We ran r2SCAN meta-GGA on an O atom (bonded to 4 In; 3.98 Å from the defect) at an O vacancy (charge 0; the missing O was bonded to 4 In; nearest metals In at 1.8 Å, In at 1.9 Å, In at 2.4 Å, In at 2.5 Å and Ga at 3.5 Å) in a-In-Ga-O (cation ratio In:Ga = 2:1) (remark: such values missed their lab check; a learned potential made the glass) and found that its oxygen-17 quadrupolar coupling C_Q is 2.37 MHz and its EFG asymmetry parameter η is 0.82. We ran r2SCAN ΔSCF on a complex of C on the Si site and a Cl-for-C substitution in 4H-carborundum in P6<sub>3</sub>mc (4H polytype, charge +3, on the Si site with 4 C at 1.88 to 1.89 Å and the C site with 4 Si at 1.88 to 1.90 Å, atom: C with 3 C at 1.52 to 1.53 Å, part of the defect) (remark: such values missed their lab check; less sure, as charge may have moved towards the hole) and found that its C 1s core-level binding energy shift relative to the average over C sites in the perfect crystal is 4.36 eV and its screening contribution to the C 1s binding-energy shift vs. the carbon site average in the pristine crystal is -0.71 eV. When the band of the bend of SiH bonded to four Mo (the lower in wavenumber of 2 such; one mode per cell) at the reacting site after the step SiH3* → SiH2* + H* (earlier: SiH4 dissociates at its bond to H) on bare Mo(110) (1.1 nm² cell) is calculated with DFT (PBEsol) (remark: not checked against measurements; the product may have lower forms), the IR intensity per cell from the dynamic dipole normal to the surface is 0.0 km/mol. We ran harmonic transition-state theory on rev-vdW-DF2 on the reaction H2* + F* → HF* + H* on Ru/Si-terminated CsCl-type RuSi(110) precovered with 15.4 F per nm² (0.97 nm² cell) (remark: this method missed its lab check on clean surfaces' barriers; the surface itself rearranges; the layer rearranges into a lower form than its reference; an adsorbed state may be short-lived; the layer has a lower arrangement that the search missed; the search may have missed a lower arrangement of the layer; may include a further rebuilding of the surface; the layer is metastable) and found that its log10 of the site-normalized forward rate constant in s⁻¹ at unit coverages, 200 °C is 9.9, its log10 of the site-normalized forward rate constant in s⁻¹ at unit coverages, 300 °C is 10.4, its log10 of the site-normalized forward rate constant in s⁻¹ at unit coverages, 400 °C is 10.8 and its log10 of the backward rate constant in site⁻¹ s⁻¹ at 300 °C and unit coverages is 2.7.